Simulation summary

Crystal & Space group & System & Theory & Remark & Result \\
\hline
AlSiO3 & P-31m & +1.5% biaxial strain in (0001), no Poisson relaxation & hybrid DFT (HSE06) & - & mean distance to the nearest neighbour 1.719 Å; shortest distance from O to its first shell of neighbours 1.671 Å; longest distance from O to its first shell of neighbours 1.671 Å \\
Sc2Hf5ZrN8 & I4/mmm & -3% biaxial strain in the (110) plane, other dimensions held & DFT (r2SCAN) & - & mean distance to the nearest neighbour 2.183 Å; shortest distance from Sc to its first shell of neighbours 2.190 Å; longest distance from Sc to its first shell of neighbours 2.258 Å \\
GeSi7C2 & R3m & -1.5% biaxial strain in (11-20), no Poisson relaxation & DFT (r2SCAN) & - & mean distance to the nearest neighbour 2.099 Å; shortest distance from Ge to its first shell of neighbours 1.976 Å; longest distance from Ge to its first shell of neighbours 2.138 Å \\
Ag3Sn2Sb & P4/mmm & same cell size and shape as Cu3Sn2Sb & DFT (r2SCAN) & - & mean distance to the nearest neighbour 2.909 Å; mean distance from the Ag site to its 12 nearest neighbours 2.991 Å \\
Ba2LuRuO6 & P4/mmm & same cell size and shape as Sr2LuRuO6 & DFT (r2SCAN) & - & mean distance to the nearest neighbour 2.171 Å; mean distance from the Ba site to its 12 nearest neighbours 2.899 Å \\
PbCdS2 & P3m1 & same cell size and shape as PbCdSe2 & DFT (r2SCAN) & - & mean distance to the nearest neighbour 2.700 Å; mean distance from the S site to its first shell of neighbours 2.721 Å \\
TiNbMo2N4 & P-3m1 & same cell size and shape as HfNbMo2N4 & DFT (r2SCAN) & - & mean distance to the nearest neighbour 2.172 Å; mean distance from the Ti site to its 6 nearest neighbours 2.208 Å \\
La4NbSe2S & Fmmm & same cell size and shape as La4SbSe2S & DFT (r2SCAN) & - & mean distance to the nearest neighbour 3.036 Å; mean distance from the Nb site to its 6 nearest neighbours 3.069 Å \\
Ti8CoIr & P21/m & +2.25% shear strain between [001] and [100] & DFT (r2SCAN) & - & mean distance to the nearest neighbour 2.617 Å; shortest distance from Co to its first shell of neighbours 2.559 Å; longest distance from Co to its first shell of neighbours 2.584 Å \\
CoPd4NiSn2 & Amm2 & same cell size and shape as AuPd4NiSn2 & DFT (PBEsol) & - & mean distance to the nearest neighbour 2.737 Å; mean distance from the Co site to its 12 nearest neighbours 2.798 Å \\
Nb2Co3NiSi6 & R3m & same cell size and shape as V2Co3NiSi6 & DFT (r2SCAN) & - & mean distance to the nearest neighbour 2.259 Å; mean distance from the Nb site to its 10 nearest neighbours 2.677 Å \\
AuAgBr5 & C2/m & - & DFT (r2SCAN) & - & mean distance to the nearest neighbour 2.488 Å; lattice constant a 12.36 Å; lattice constant b 5.186 Å; lattice constant c 7.829 Å; β of the conventional cell 111.4 °; mean distance from the Br site to its first shell of neighbours 2.496 Å \\
Ta5Ti3 & Im-3m & same cell size and shape as Ta5W3 & DFT (r2SCAN) & - & mean distance to the nearest neighbour 2.810 Å; mean distance from the Ti site to its 8 nearest neighbours 2.810 Å \\
SrHfO3 (strontium hafnium oxide) & P4mm & - & DFT (PBEsol) & doubtful & mean distance to the nearest neighbour 2.185 Å \\
Au9InSn2 & P-6m2 & +3% biaxial strain in (0001), no Poisson relaxation & DFT (r2SCAN) & - & mean distance to the nearest neighbour 2.823 Å; shortest distance from Sn to its first shell of neighbours 2.852 Å; longest distance from Sn to its first shell of neighbours 2.860 Å \\
Co2CuAl3 & P4/mmm & +1.5% biaxial strain in (100), no Poisson relaxation & DFT (r2SCAN) & - & mean distance to the nearest neighbour 2.487 Å; shortest distance from Co to its first shell of neighbours 2.463 Å; longest distance from Co to its first shell of neighbours 2.480 Å \\
PtAuPb2 & P-3m1 & - & DFT (r2SCAN) & - & mean distance to the nearest neighbour 2.818 Å; lattice constant a 4.493 Å; lattice constant c 5.505 Å; mean distance from the Pb site to its 6 nearest neighbours 2.938 Å \\
RbRuO3 & R-3m & same cell size and shape as KRuO3 & DFT (r2SCAN) & - & mean distance to the nearest neighbour 2.124 Å; mean distance from the Rb site to its 6 nearest neighbours 2.859 Å \\
BaCu4P2 & R-3m & -3% biaxial strain in (0001), no Poisson relaxation & DFT (r2SCAN) & - & mean distance to the nearest neighbour 2.438 Å; shortest distance from P to its first shell of neighbours 2.292 Å; longest distance from P to its first shell of neighbours 2.606 Å \\
NbCr6Mo & P4/mmm & strained +1.12% in shear between [100] and [001] & DFT (r2SCAN) & - & mean distance to the nearest neighbour 2.522 Å; shortest distance from Mo to its first shell of neighbours 2.519 Å; longest distance from Mo to its first shell of neighbours 2.539 Å \\
Mo2Cr3C2 & C2/m & uniaxial ε_[100] = +2.4%, ε⊥ = 0 & DFT (r2SCAN) & - & mean distance to the nearest neighbour 2.102 Å; shortest distance from Cr to its first shell of neighbours 2.020 Å; longest distance from Cr to its first shell of neighbours 2.102 Å \\
CoCu2Al4 & C2/m & +3% biaxial strain in (001), no Poisson relaxation & DFT (r2SCAN) & - & mean distance to the nearest neighbour 2.570 Å; shortest distance from Cu to its first shell of neighbours 2.620 Å; longest distance from Cu to its first shell of neighbours 2.857 Å \\
V3Mo2 & R-3m & uniaxial ε_[11-20] = +3%, ε⊥ = 0 & DFT (r2SCAN) & - & mean distance to the nearest neighbour 2.599 Å; shortest distance from V to its first shell of neighbours 2.594 Å; longest distance from V to its first shell of neighbours 3.103 Å \\
SrHOF & P6_3mc & strained +4.5% in shear between [1-100] and [11-20] & hybrid DFT (HSE06) & - & mean distance to the nearest neighbour 1.711 Å; shortest distance from Sr to its first shell of neighbours 2.462 Å; longest distance from Sr to its first shell of neighbours 3.177 Å \\
AsTe2 & R-3m & same cell size and shape as AsSe2 & r²SCAN+D3(BJ) & - & mean distance to the nearest neighbour 2.764 Å; mean distance from the Te site to its 3 nearest neighbours 2.764 Å \\
Rh2MnIn & P4/mmm & spins up-up-down & DFT (PBEsol) & - & mean distance to the nearest neighbour 2.649 Å \\
ScBiS3 & R3c & +2% biaxial strain in (0001), no Poisson relaxation & hybrid DFT (HSE06) & - & mean distance to the nearest neighbour 2.609 Å; shortest distance from Bi to its first shell of neighbours 2.704 Å; longest distance from Bi to its first shell of neighbours 2.991 Å \\
VMnFeGa & F-43m & uniaxial ε_[111] = +3.6%, ε⊥ = 0 & DFT (PBEsol) & - & mean distance to the nearest neighbour 2.469 Å; shortest distance from Mn to its first shell of neighbours 2.468 Å; longest distance from Mn to its first shell of neighbours 2.564 Å \\
Sc2AlN3 & Cm & same cell size and shape as In2AlN3 & DFT (PBEsol) & - & mean distance to the nearest neighbour 2.017 Å; mean distance from the Sc site to its 4 nearest neighbours 2.116 Å \\
HfRuBr6 & P-31m & same cell size and shape as HfRuI6 & r²SCAN+rVV10 & - & mean distance to the nearest neighbour 2.574 Å; mean distance from the Br site to its 2 nearest neighbours 2.596 Å \\
RuCu3Al8 & C222 & +3.6% biaxial strain in (010), no Poisson relaxation & DFT (r2SCAN) & - & mean distance to the nearest neighbour 2.568 Å; shortest distance from Cu to its first shell of neighbours 2.539 Å; longest distance from Cu to its first shell of neighbours 2.699 Å \\
Mg2Mn2S3Te & Cm & 120° spin-spiral state & DFT (PBEsol) & - & mean distance to the nearest neighbour 2.452 Å \\